Q: What does r2SCAN meta-GGA give for Al7 Hf1 [No. 225]?
A: The formation energy is -0.1 eV/atom.

Task: estimate the r2SCAN+rVV10 result for Ba1 Br6 K1 La1 [No. 163].
Answer: formation energy -2.2 eV/atom

Task: estimate the r2SCAN meta-GGA result for Al2 Gd3 [No. 136].
Answer: log moment slope with log volume 0.01 and hydrostatic bulk modulus 59.0 GPa

Q: What does r2SCAN shifted to the HSE06 gap + SOC give for K2Bi2SeS3 [P1]?
A: The calculated onset above band gap is 0.16 eV, the onset of direct absorption at 10 per μm is 2.18 eV, the direct absorption at 589 nm is 7.8 per μm and the efficiency of an ideal solar cell 0.5 μm thick by direct absorption is 26.3 %.